{"compound": "amorphous phase of InGaZnO₄ (3 K/ps quench)", "system": "O atom (bonded to 2 In and 2 Zn at 1.98 to 2.24 Å), no defects, quench #2", "method": "r2SCAN", "remark": "such values missed their lab check; a learned potential made the glass", "NQCC C_Q for ¹⁷O [MHz]": -2.24, "asymmetry parameter η of the electric field gradient tensor": 0.76}